Crystal & System & Theory & Remark & Sn share of the CB edge [%] & Exchange splitting of the conduction band minimum (minority minus majority spin) [eV] \\
\hline
AlAs (space group F-43m) doped with 3.4×10²⁰ cm⁻³ Sn occupying 1.56% of the Al sublattice & periodic dopants in the neutral charge state, lattice vectors of the r2SCAN-relaxed undoped host, spin-orbit effects omitted & LAK on r2SCAN geometries & not checked against measurements; its carriers are neither clearly free nor bound & 3.2 & 0.002 \\
tin-doped InAlP2 (P-4m2) containing 3.4×10²⁰ cm⁻³ of substitutional Sn_In (3.12% of that sublattice) & atomically ordered alloy, neutral dopants on a regular lattice, r2SCAN cell of the dopant-free crystal, SOC off & TASK on r2SCAN geometries & not checked against measurements; its carriers are neither clearly free nor bound & 4.1 & 0.011 \\